First-principles data

r2SCAN+SOC run on In2Al2P3Sb in R3m, +1% biaxial strain in the (11-20) plane finished: V/N = 25.5 Å³/atom